Computed values

a-InZnO (In:Zn = 5:1), In atom (bonded to 6 O at 2.06 to 2.30 Å), pristine, quenched model 6; LAK on r²SCAN geometries (remark: such values missed their lab check, which had only other elements; a learned potential made the glass); ¹¹⁵In NQCC (C_Q) -142 MHz
amorphous In₂O₃, In atom (neighbours O at 2.06, 2.08, 2.09, 2.20 and 2.29 Å; nearest metal In at 3.00 Å; 2.47 Å from the defect) at an O vacancy (charge +2; the missing O was bonded to 4 In; nearest metals In at 2.5 Å, In at 2.5 Å, In at 2.5 Å, In at 2.7 Å and In at 3.5 Å); r2SCAN (remark: such values missed their lab check, which had only other elements; a learned potential made the glass); ¹¹⁵In NQCC (C_Q) 305 MHz; asymmetry parameter η of the electric field gradient tensor 0.16
amorphous mixed oxide of indium, gallium and zinc in the atomic proportions 3:1:1, In atom (bonded to 5 O; to 6 O without the defect; 2.28 Å from the defect) at an O vacancy with one H 2.8 Å away (charge -1; as H on metal; the missing O was bonded to 3 In; the metals nearest to the vacant site are In at 1.6 Å, In at 1.8 Å, In at 2.3 Å, In at 3.2 Å and Ga at 3.6 Å); r2SCAN (remark: such values missed their lab check, which had only other elements; a learned potential made the glass; it may ionize in a larger cell; metals trap two of the electrons, and in HSE06 such forms are almost never as stable as charge +1); ¹¹⁵In NQCC (C_Q) -366 MHz; asymmetry parameter η of the electric field gradient tensor 0.78
amorphous In-Zn oxide (In:Zn = 1:3), In atom (with a share of the trapped electrons; neighbours O at 2.16, 2.23, 2.25, 2.37 and 2.56 Å; nearest metal Zn at 2.91 Å; 3.02 Å from the defect) at interstitial H (charge -1; as a hydroxyl; nearest metals In at 2.4 Å, In at 2.5 Å, Zn at 2.6 Å, Zn at 2.8 Å and In at 3.0 Å); LAK on r²SCAN geometries (remark: such values missed their lab check, which had only other elements; a learned potential made the glass; it may ionize in a larger cell; metals trap two of the electrons, and in HSE06 such forms are almost never as stable as charge +1); ¹¹⁵In NQCC (C_Q) 128 MHz; asymmetry parameter η of the electric field gradient tensor 0.18
a-InZnO (In:Zn = 2:1), In atom (bonded to 6 O at 2.05 to 2.28 Å), pristine, quenched model 6; LAK on r²SCAN geometries (remark: such values missed their lab check, which had only other elements; a learned potential made the glass); ¹¹⁵In NQCC (C_Q) -245 MHz
amorphous mixed oxide of indium, gallium and zinc in the atomic proportions 2:1:3, In atom (neighbours O at 2.07, 2.22, 2.24 and 2.29 Å; H at 1.78 Å; nearest metal In at 3.29 Å; 1.78 Å from the defect) at an O vacancy holding two H (charge +2; as one H on metal and a hydroxyl; the missing O was bonded to 3 In and 1 Zn; nearest metals In at 2.0 Å, Zn at 2.3 Å, In at 2.4 Å, In at 2.8 Å and Zn at 2.8 Å); LAK on r²SCAN geometries (remark: such values missed their lab check, which had only other elements; a learned potential made the glass); ¹¹⁵In NQCC (C_Q) -446 MHz; asymmetry parameter η of the electric field gradient tensor 0.41
amorphous mixed oxide of indium, gallium and zinc in the atomic proportions 3:2:1, In atom (bonded to 5 O and 1 H; to 6 O without the defect; 2.23 Å from the defect) at an O vacancy holding one H (charge +1; as H on metal; the missing O was bonded to 3 In and 1 Ga; nearest metals In at 2.1 Å, In at 2.3 Å, In at 2.3 Å, Ga at 2.4 Å and Ga at 3.7 Å); HSE06 on r²SCAN geometries (remark: such values missed their lab check, which had only other elements; a learned potential made the glass; the sign means little, as η is near 1); ¹¹⁵In NQCC (C_Q) 302 MHz
amorphous mixed oxide of indium, gallium and zinc in the atomic proportions 4:1:1, In atom (bonded to 5 O; 3.57 Å from the defect) at an O vacancy (charge +2; the missing O was bonded to 3 In and 1 Ga; nearest metals Ga at 2.3 Å, In at 2.6 Å, In at 2.6 Å, In at 2.6 Å and Zn at 2.7 Å); LAK on r²SCAN geometries (remark: such values missed their lab check, which had only other elements; a learned potential made the glass); ¹¹⁵In NQCC (C_Q) 185 MHz